DFT results

Formula, Space group, System, Functional, Remark, Result
wurtzite ZnO, P63mc, "Tc on Zn's site, charge +2, spin 1/2, about Cs symmetry, nucleus: O with 3 Zn at 2.02 Å and 1 Tc at 2.09 Å, 2.09 Å from the atom with the most spin", PBEsol on HSE06 geometries, "the ground state is unsure; rough, as it's sensitive to the k-mesh", Fermi contact hyperfine coupling a_iso of ¹⁷O 0.85 MHz; electron–nuclear dipolar coupling constant T for ¹⁷O (A∥ = A_iso + 2T) -5.57 MHz
reaction Ir(hfac)(CO)2(g) + 1/2 Si2H6(g) → Ir(s) + SiH3OC(CF3)(CHC(CF3)(O))(g) + 2 CO(g), -, hfac: hexafluoroacetylacetonate, optB88-vdW//rev-vdW-DF2, "this method missed its lab check, putting depositions too far uphill", "electronic contribution to the reaction energy 0.81 eV; thermodynamic driving force as ΔG of reaction at 200 °C, each gas at 1 bar -0.39 eV; thermodynamic driving force as ΔG of reaction at 300 °C, each gas at 1 bar -0.63 eV; thermodynamic driving force as ΔG of reaction at 400 °C, each gas at 1 bar -0.86 eV"
oxygen vacancy (V_O) close to the interface between amorphous La2O3 and amorphous SiO2, -, "a-SiO2 side of interface 1, d = 1.6 Å", TASK, one site in one model; a metastable level in HSE06; the defect moves or rebonds away from this site; a nearby site is lower; a lower state of another sort isn't counted; the same calculation in HSE06 missed its lab check, (+2/+1) charge transition level above the VBM of amorphous La2O3 4.47 eV
In dangling bond (backed by two As and one O) with added OH near the interface of Al2O3 on In-terminated InAs(001), -, "depth 0.5 Å in InAs from interface 2, between its lower cation-terminated (001) face and Al2O3", HISS, "one site in one model; a nearby site is lower; a lower state of another sort isn't counted; the site was built around H, so may be tight; a lower structure may be missing; the passivant also bonds to other atoms; not checked against measurements", "ΔE_pass vs. O2 and H2 molecules, Fermi level at the InAs midgap (exothermic < 0) -3.09 eV; defect passivation reaction energy from H2O evolving 1/2 H2, exothermic negative, E_F at midgap of InAs -0.33 eV"
amorphous InGaZnO4 of low density (5.24 g/cm³), -, "In atom (bonded to 5 O; 3.61 Å from the defect) at an O vacancy with one H 2.8 Å away (charge -1; as H on metal; the missing O was bonded to 2 Ga and 2 Zn; the metals nearest to the vacant site are Ga at 1.5 Å, Ga at 1.6 Å, Zn at 2.5 Å, Zn at 2.8 Å and Ga at 3.6 Å)", HSE06 on r²SCAN geometries, "such values missed their lab check, which had only other elements; a learned potential made the glass; metals trap two of the electrons, and in HSE06 such forms are almost never as stable as charge +1; the sign means little, as η is near 1", C_Q (e²qQ/h) of ¹¹⁵In 149 MHz
*PF2O → *PF2 + *O over Rh(100), -, -, rev-vdW-DF2, -, breaking O-P bond distance at the TS 2.00 angstrom; modulus of the imaginary harmonic frequency of the transition structure on a rigid slab 175 cm⁻¹; total net Bader charge of the adsorbed species in the TS geometry -0.62 e; ΔZPE‡ (forward) -0.05 eV
an O vacancy in amorphous In-Ga-Zn oxide (In:Ga:Zn = 1:2:1), -, mean over 8 sites with 1 In + 2 Ga around the O site, HSE06, a learned potential made the glass; not checked against measurements; the RPA puts such levels lower in energy, "position of the +2/0 charge-state transition below the conduction band bottom, once each charge state has taken any downhill hop -0.26 eV"
"MFM capacitor at 0 V (ferroelectric: Pca21 Hf0.5Zr0.5O2 (111), both electrodes: Pt (111))", -, "6 cation planes thick, ordered alloy, fcc Pt strained to fit the film, abrupt single-domain model, polarization counted from cubic fluorite, with 1/2 H added for each outermost cation at its top interface", PBEsol with a finer k-mesh on r²SCAN+rVV10 geometries, not checked against measurements; an electrode reconstructed, [E(P↑) − E(P↓)]/A 0.11 J m⁻²